Simulation summary

Formula	Space group	System	Theory	Remark	Result
Sc3SnN2	P63/mmc	neutral Sc-on-Sn antisite, 36-atom cell	LDA	-	density of states N(E) averaged over approximately E_F ± 0.4 eV 0.412 states/eV per atom
Zr6GaBi2	P-62m	neutral Bi vacancy, 27-atom cell	GGA-PBEsol	-	density of states N(E) averaged over approximately E_F ± 0.4 eV 0.732 states/eV per atom
Zr5Sb3	P63/mcm	-	r²SCAN	-	density of states N(E) averaged over approximately E_F ± 0.4 eV 0.804 states/eV per atom
FeSi2	P4/mmm	Na substituting for Fe, 25% Na	r²SCAN+SOC	-	density of states N(E) averaged over approximately E_F ± 0.4 eV 0.220 states/eV per atom; net spin magnetization integrated over the cell 2.993 μB; largest atomic spin magnetic moment 1.302 μB; maximum magnitude of the site-projected orbital moment 0.009 μB
MoS8TiV2	Pmm2, No. 25	neutral sulfur monovacancy (v(S)) (next to 2 Ti and 1 V), 24-atom cell	SCAN+rVV10	-	density of states N(E) averaged over approximately E_F ± 0.4 eV 0.358 states/eV per atom; spin polarisation of the electronic states near the Fermi level -5.83 %; net spin magnetization integrated over the cell 3.14 μB; largest atomic spin magnetic moment 0.990 μB
AsSc6Se5	C2/m, No. 12	-	GGA-PBEsol	-	density of states N(E) averaged over approximately E_F ± 0.4 eV 0.531 states/eV per atom
La3Zn8In3	C2/m	neutral O interstitial, 28-atom cell	r²SCAN	-	density of states N(E) averaged over approximately E_F ± 0.4 eV 0.421 states/eV per atom
Mg2La4HgSn	Pmmm	-	r²SCAN	-	density of states N(E) averaged over approximately E_F ± 0.4 eV 0.892 states/eV per atom
As2PS3Y6	P-1, No. 2	carbon-on-sulfur substitution (C(S)) (site 2 of 2), 1 in 9	HISS	-	density of states N(E) averaged over approximately E_F ± 0.4 eV 0.226 states/eV per atom
Bi2In2STe5	P2/m, No. 10	-	rev-vdW-DF2	-	density of states N(E) averaged over approximately E_F ± 0.4 eV 0.419 states/eV per atom
CGaMo2 MAX phase	-	chromium-on-gallium substitution (Cr(Ga)), 1 in 8	HSE06	-	density of states N(E) averaged over approximately E_F ± 0.4 eV 0.419 states/eV per atom; spin polarisation of the electronic states near the Fermi level 5.04 %; net spin magnetization integrated over the cell 4.043 μB; largest atomic spin magnetic moment 3.873 μB
Mg3Pd4Sb	R-3m, No. 166	-	GGA-PBEsol	-	density of states N(E) averaged over approximately E_F ± 0.4 eV 0.316 states/eV per atom
Nb2Sn	I4/mmm, No. 139	neutral niobium monovacancy (V(Nb)), 27-atom cell	r²SCAN	-	density of states N(E) averaged over approximately E_F ± 0.4 eV 0.548 states/eV per atom
MoTe8Ti2W	Pmm2, No. 25	chromium-on-molybdenum substitution (Cr(Mo)), 1 in 4	r²SCAN+rVV10	-	density of states N(E) averaged over approximately E_F ± 0.4 eV 0.594 states/eV per atom; spin polarisation of the electronic states near the Fermi level -2.20 %; net spin magnetization integrated over the cell 2.908 μB; largest atomic spin magnetic moment 3.107 μB
AuPd	Pmma, No. 51	neutral gold monovacancy (V(Au)), 32-atom cell	r²SCAN	-	density of states N(E) averaged over approximately E_F ± 0.4 eV 0.903 states/eV per atom
AgPd2V	P4/mmm, No. 123	-	rVV10	-	density of states N(E) averaged over approximately E_F ± 0.4 eV 0.882 states/eV per atom
Ga2Ge2La	P-3m1, No. 164	-	r²SCAN	-	density of states N(E) averaged over approximately E_F ± 0.4 eV 0.318 states/eV per atom
Ti4AlSnC2	P-6m2	neutral Ti-on-Sn antisite, 32-atom cell	rev-vdW-DF2	-	density of states N(E) averaged over approximately E_F ± 0.4 eV 0.572 states/eV per atom
Cu4La2MgSi3	P-4m2, No. 115	mercury-on-magnesium substitution (Hg(Mg)), 1 in 4	GGA-PBEsol	-	density of states N(E) averaged over approximately E_F ± 0.4 eV 0.438 states/eV per atom
Al12Re	Im-3, No. 204	indium-on-aluminum substitution (In(Al)), 8.33% In	r²SCAN-L	-	density of states N(E) averaged over approximately E_F ± 0.4 eV 0.258 states/eV per atom
ordered In0.5Ga0.5S	I4/mcm, No. 140	cadmium-on-gallium substitution (Cd(Ga)), 1 in 8	SOGGA11	-	density of states N(E) averaged over approximately E_F ± 0.4 eV 0.187 states/eV per atom
Ni5In2Sn	Cmmm	-	r²SCAN	doubtful: the average over energy may be far from the value at the Fermi level itself, and can even change the other way	density of states N(E) averaged over approximately E_F ± 0.4 eV 0.602 states/eV per atom
C4Cr2NbTa	R-3m, No. 166	-	GGA-PBEsol	-	density of states N(E) averaged over approximately E_F ± 0.4 eV 0.596 states/eV per atom; spin polarisation of the electronic states near the Fermi level 36.16 %; largest atomic spin magnetic moment 1.510 μB
Cu4STe2	P21/m, No. 11	neutral copper monovacancy (V(Cu)) (site 2 of 3), 28-atom cell	AM05	-	density of states N(E) averaged over approximately E_F ± 0.4 eV 0.512 states/eV per atom
Hf6PtIn2	P-62m	neutral In vacancy, 27-atom cell	r²SCAN+D3(BJ)	-	density of states N(E) averaged over approximately E_F ± 0.4 eV 0.836 states/eV per atom
Ta5Nb2MoC8	C2/m	-	MVS	-	density of states N(E) averaged over approximately E_F ± 0.4 eV 0.312 states/eV per atom
Nb3Te4	P63/m, No. 176	gold-on-niobium substitution (Au(Nb)), 8.33% Au	r²SCAN+D3(BJ)	-	density of states N(E) averaged over approximately E_F ± 0.4 eV 0.395 states/eV per atom
CaScAu4Al2	R-3m	neutral Ca vacancy, 32-atom cell	r²SCAN+SOC	-	density of states N(E) averaged over approximately E_F ± 0.4 eV 0.427 states/eV per atom
Ag3Ga2Al6	R-3m	Si substituting for Al (next to 9 Al and 3 Ga), 1 in 24	r²SCAN+SOC	-	density of states N(E) averaged over approximately E_F ± 0.4 eV 0.323 states/eV per atom
Al6NbV	P4/mmm, No. 123	titanium-on-vanadium substitution (Ti(V)), 1 in 4	BEEF-vdW	-	density of states N(E) averaged over approximately E_F ± 0.4 eV 0.264 states/eV per atom
Mo2O8W	P-3m1, No. 164	-	HSE06	-	density of states N(E) averaged over approximately E_F ± 0.4 eV 0.204 states/eV per atom
Nb6WPt	I4/mmm	-	r²SCAN	-	density of states N(E) averaged over approximately E_F ± 0.4 eV 0.751 states/eV per atom